| formula | space group | system | method | remark | result |
|---|---|---|---|---|---|
| clean Ge(001) 2×1 | - | reaction 2 As (top layer) → As2(g) + a dimer vacancy (desorption of a group V dimer) at the two atoms of one dimer (bare As and bare As), 2.56 nm² cell | RPBE//r2SCAN+rVV10 | not checked against measurements | reaction energy with products at infinite separation 3.31 eV |
| amorphous Al2O3 surface with an F coverage of 7.2 nm⁻² | - | reaction Al(PMe3)2* + 3 F* → Al vacancy + AlF3(PMe3)2(g) at a top Al atom (originally bonded to 2 O and 2 F), 1.11 nm² cell | ωB97M-V//r2SCAN+rVV10 | not checked against measurements; a state may be metastable; crowded by its periodic images; one patch of a glass that a learned potential made; the surface is metastable, as it has a lower form | etch product desorption energy 2.89 eV |
| β-Si3N4(0001) slab terminated by 6.0 NH2 and 6.0 NH per square nanometer of surface | - | F atom (bonded to Ti; one of 2 alike) of intact adsorbed TiF4, coverage 0.67 per nm² | r2SCAN on r2SCAN+rVV10 geometries | - | ground-state q_Bader(F) -0.69 e; Bader charge on F in the core-hole state, including the charge of the hole 0.02 e; number of electrons gained by the adsorbate on core-hole formation from Bader analysis, which overestimates the charge transfer 0.17 |
| WSi2 | I4/mmm | free-standing 2.27 nm thick (110) film, 10 atomic layers, 300 K, current along [1-10] | PBEsol on rescaled r2SCAN geometries | not checked against measurements | ballistic conductance per unit width for a Fermi level shift of -0.2 eV 9.30 G₀/nm; ballistic conductance per unit width for a Fermi level shift of -0.1 eV 8.42 G₀/nm; ballistic conductance per unit width for a Fermi level shift of +0.1 eV 10.9 G₀/nm; ballistic conductance per unit width for a Fermi level shift of +0.2 eV 10.6 G₀/nm |
| amorphous InGaZnO4 quenched at 3 K/ps | - | O atom (of a hydroxyl; neighbours Zn at 2.02 Å (which has 4 O), Ga at 2.16 Å (5 O), In at 2.32 Å (6 O); H at 0.991 Å; 0.99 Å from the defect) at interstitial H (charge +1; as a hydroxyl; nearest metals Zn at 2.4 Å, Zn at 2.5 Å, In at 2.6 Å, Ga at 2.9 Å and In at 3.0 Å) | HSE06 ΔSCF on r2SCAN geometries | a learned potential made the glass; includes a lasting rearrangement of the glass; without the cell's charged background, about 0.2 eV higher per unit of positive charge | O 1s core-level shift (CLS) from the mean O binding energy in the pristine film 1.10 eV |
| bare platinum(111) | - | reaction [C5H7O2]* + Ru(tmm)(CO)3 → [C5H7O2]Ru(tmm)(CO)2* + CO (Ru(tmm)(CO)3 = tricarbonyl(trimethylenemethane)ruthenium) at a full inhibitor layer of acetylacetone (enol) (bound by Hacac → C5H7O2* + ½ H2; 2.4 per nm²), 1.67 nm² cell | rev-vdW-DF2//r2SCAN+rVV10 | not checked against measurements | ΔE_rxn (separated reactants → adsorbed products) 0.90 eV; reaction energy from the separated reactants to the separated products 1.06 eV |
| gas-phase ion-pair formation e⁻ + GaMe(NCO) → Ga(NCO)⁻ + CH3⁺ + e⁻ | - | - | ωB97M-V//ωB97X-D3(BJ) | not checked against measurements | 0 K thermochemical limit for the reaction 10.33 eV |
| a-MoO3 with 4.1 OH/nm² (Mo native oxide model) | - | reaction O-H* + Mo(NtBu)2(NMe2)2 → O-Mo(NtBu)(NHtBu)(NMe2)2* (Mo(NtBu)2(NMe2)2 = bis(tert-butylimido)bis(dimethylamido)molybdenum), 1.46 nm² cell, gas at 10 Pa | transition-state theory on optB88-vdW//r2SCAN+rVV10 | r2SCAN+rVV10 missed its lab check on sticking probabilities; a lower path may exist; an electron probably moves on adsorption; its electronic state is in doubt; one patch of a glass that a learned potential made; the adsorbed molecule is an ion; with estimated vibrations | base-10 logarithm of the unimolecular rate constant from the adsorbed state in s⁻¹ at 250 °C 5.6 |
| wz-Zn0.67Mg0.33O with 4.17% of the O sites vacant and no compensating defects | - | stress-free, one quasi-random Zn32Mg16O46 cell, single domain | HSE06 | not checked against measurements | stiffness tensor element c11 198 GPa; stiffness tensor element c12 103 GPa; stiffness tensor element c13 88 GPa; stiffness tensor element c33 179 GPa; stiffness tensor element c44 48 GPa |
| α-quartz SiO2 | P3221 | interstitial H, charge 0, spin 1/2, about C2 symmetry, nucleus: Si with 4 O at 1.61 Å, 2.81 Å from the atom with the most spin, mean of 2 alike | r2SCAN on HSE06 geometries | this charge is never the stable one | local spin population from Voronoi analysis -0.001 electrons |
| monoclinic gallium oxide | - | N_O-N_O complex, in its lowest form at each charge | DD-r2SCAN | its two charges lie on unlike sites or axes; not checked against measurements | ε(2+/0) − E_v 2.50 eV; linear pressure coefficient of ε(+2/0) − E_VBM -9 meV/GPa; pressure coefficient of the depth of the (+2/0) charge transition level below the conduction band edge 54 meV/GPa |
| aluminum antimonide (AlSb) | No. 216 | 90° partial dislocation of Shockley type, Burgers vector 1/6⟨112⟩, line along ⟨110⟩, glide plane (111), core structure: glide set, with the double-period reconstruction, dipole array with cores 21 Å apart | r2SCAN | not checked against measurements | d_min(Al-Sb) at the Sb core 2.61 Å; length of the most extended aluminum–antimony bond at the antimony core 2.79 Å; Sb-Sb bond length at the Sb core 2.90 Å |
| gaseous HtBu-amd | - | name: N,N'-di-tert-butylacetamidine | ωB97M-V//ωB97X-D3(BJ) | - | N 2p character of the orbital vacated on vertical ionization 82 %; C 2p character of the orbital vacated on vertical ionization 14 %; RMS radius of the orbital vacated by vertical ionization 1.8 Å |
| reaction of Cl2 with Si(OH)(SiH3)3 in water to give SiCl(OH)(SiH3)2 and SiH3Cl | - | undissociated molecules at 1 mol/L in pure water, no explicit solvent | ωB97M-V/SMD//B3LYP-D4 | checked against only a few measurements | free-energy change ΔG from reactants to products at 25 °C -377.8 kJ/mol; electronic energy difference ΔE_el (products minus reactants) -379.5 kJ/mol |
| surface reaction CH4_ads → CH3_ads + H_ads on single-crystal Rh(211) | - | - | RPBE//rev-vdW-DF2 | the reactant is unbound in this method, so this means little | E_a from the adsorbed reactant 0.57 eV |
| LaAuCd | No. 189 | r2SCAN structure | LAK + Boltzmann transport with a constant mean free path | not checked against measurements | three-axis average of the transverse orbital MR at a field-mean free path product of 100 T nm 2.0 %; three-axis average of the transverse orbital MR at a field-mean free path product of 1000 T nm 55 %; orbital contribution to the longitudinal magnetoresistance at Bλ = 100 T nm, averaged over x, y and z 0.91 %; orbital contribution to the longitudinal magnetoresistance at Bλ = 1000 T nm, averaged over x, y and z 17 % |
| amorphous In-Ga-O with In:Ga = 1:1 | - | O atom (bonded to 2 In and 1 Ga; 2.55 Å from the defect) at an O vacancy holding one H (charge +1; as H on metal; the missing O was bonded to 3 In and 1 Ga; nearest metals Ga at 1.9 Å, In at 2.2 Å, In at 2.5 Å, In at 2.8 Å and In at 3.2 Å) | LAK on r2SCAN geometries | such values missed their lab check; a learned potential made the glass | ¹⁷O QCC (C_Q) 4.84 MHz |
| dissociation of adsorbed COOH into adsorbed CO and OH on the Si-terminated TaSi2(10-12) surface | - | - | r2SCAN+rVV10//rev-vdW-DF2 | not checked against measurements | reaction energy at infinite separation of the adsorbed species -0.95 eV |
| CH3CH2CHC(ads) → CH3CHCHC(ads) + H(ads) on TiN(100) with mixed N/Ti termination | - | - | optB88-vdW//rev-vdW-DF2 | the same calculation in rev-vdW-DF2 missed its lab check | E_a from the adsorbed reactant 1.27 eV |
| gaseous BiH2(NHMe) | - | - | PBE0-D3(BJ) | - | molecular dipole 1.15 D; HOMO energy level -6.56 eV; computed E_LUMO − E_HOMO 5.73 eV; ZPE 173.9 kJ/mol; S⦵(298 K) 326 J/(mol K); strongest infrared absorption peak, harmonic wavenumber 1754 cm-1 |
| isolated neutral Sc–Mn atom pair | - | lowest electronic state found, relative to the separate atoms | scalar-relativistic ωB97M-V | not checked against measurements | interaction potential at an internuclear distance of 0.2 Å 9888.5 eV; interaction potential at an internuclear distance of 0.25 Å 6144.8 eV; interaction potential at an internuclear distance of 0.3 Å 3958.2 eV; interaction potential at an internuclear distance of 0.35 Å 2647.3 eV; interaction potential at an internuclear distance of 0.4 Å 1845.2 eV; interaction potential at an internuclear distance of 0.45 Å 1337.8 eV |
| amorphous indium gallium zinc oxide with an atomic ratio of In:Ga:Zn = 1:1:4 | - | In atom (with a share of the trapped electrons; neighbours O at 2.21, 2.26, 2.31 and 2.65 Å; nearest metal Zn at 2.97 Å; 2.1 Å from the defect) at an O vacancy holding one H (charge -1; as H on metal; the missing O was bonded to 1 In, 1 Ga and 1 Zn; nearest metals Ga at 2.0 Å, In at 2.1 Å, Zn at 2.4 Å, In at 3.2 Å and Zn at 3.5 Å) | HSE06 on r2SCAN geometries | such values missed their lab check, which had only other elements; a learned potential made the glass; it may ionize in a larger cell; metals trap two of the electrons, and in HSE06 such forms are almost never as stable as charge +1 | C_Q(¹¹⁵In) -231 MHz; quadrupole asymmetry parameter η 0.79 |
| 4H-silicon carbide | - | O_i-H_i complex, 4H polytype, charge +1, Cs symmetry, local vibrational mode: the highest of 7, mainly a stretch of C-H | r2SCAN | - | H→D isotope shift of the defect's harmonic vibrational frequency -814.2 cm-1; harmonic frequency ratio r = ω(H)/ω(D) for deuterium substitution of the defect's hydrogen 1.366; ¹²C→¹³C isotope shift of the harmonic frequency for one C atom 1.09 Å from the defect's H -8.0 cm-1 |
| reaction of H2O with GeH2(OH)(SiH3) in water to give GeH2(OH)2 and SiH4 | - | undissociated molecules at 1 mol/L in pure water, no explicit solvent | ωB97M-V/SMD//B3LYP-D4 | checked against only a few measurements | free-energy change ΔG from reactants to products at 25 °C -36.8 kJ/mol; electronic energy difference ΔE_el (products minus reactants) -22.5 kJ/mol |